According to r²SCAN+rVV10, the band of the Si-O stretch of O bonded to Hf and Si (mixed with the Hf-O stretch of O bonded to Hf and Si; one mode per cell) at the reacting site before the step O-HfCl3* + MeNH2 → O-HfCl2(NHMe)* + HCl (earlier: HfCl4 binds at O-H and loses Cl as HCl) on SiO2(101) (α-cristobalite, 4.9 single silanols/nm²) (slab model with a cell area of 1.6 nm²) has a mean internuclear distance r of the bonds taking part in the stretch of 1.620 angstrom, a Cartesian interatomic force constant along the bond of 23.5 eV/Å² and a contribution of the assigned motion to the band of 53 %.

At the DFT (PBEsol) level, the band of the In-O stretch of OH bonded to Al and In (mixed with the bend of OH bonded to Al and In; the higher in wavenumber of 2 such; one mode per cell) at the reacting site before the step O-H* + O-AlMe2* → (O)2AlMe* + CH4 (earlier: AlMe3 monomer binds at O-H and loses Me as CH4) on OH-terminated amorphous InGaZnO4 (6.9 OH nm⁻²) (slab model with a cell area of 1.2 nm²) (remark: one small patch, and a learned potential made the glass) shows a mean internuclear distance r of the bonds taking part in the stretch of 2.179 angstrom.

At the r²SCAN+rVV10 level, the band of the symmetric Ru-C stretch of CH bonded to two C and Ru (mixed with the bend of OH bonded to Hf and Ru; one mode per cell) at the reacting site after the step O-H* + Ru(EtCp)(dmpd) → O-Ru(EtCp)* + Hdmpd (dmpd = 2,4-dimethylpentadienyl) on hydroxylated monoclinic HfO2(-111) slab carrying 2.3 bridging and 2.3 terminal OH groups per square nanometer (slab model with a cell area of 1.3 nm²) (remark: the product may have lower forms) shows a mean internuclear distance r of the bonds taking part in the stretch of 2.130 angstrom, a Cartesian interatomic force constant along the bond of 7.6 eV/Å² and a contribution of the assigned motion to the band of 39 %.

At the rev-vdW-DF2 level, the band of the antisymmetric N-H stretch of hydrogen-bonded NH2 bonded to Hf and Si (mixed with the N-H stretch of weakly hydrogen-bonded NH2 bonded to Hf and Si; one mode per cell) at the reacting site after the step N-H* + HfI4 → N-HfI3* + HI on β-Si3N4(0001) with 6.0 NH2/nm² and 6.0 NH/nm² (slab model with a cell area of 1.5 nm²) (remark: the product may have lower forms) shows a mean internuclear distance r of the bonds taking part in the stretch of 1.027 angstrom.